{"compound": "P2 Se6 Sr2", "space_group": "R-3, #148", "method": "r²SCAN+rVV10", "mean Bader basin volume (Sr) [Å³]": 21.2, "mean Bader basin volume (P) [Å³]": 15.0, "mean Bader basin volume (Se) [Å³]": 34.7}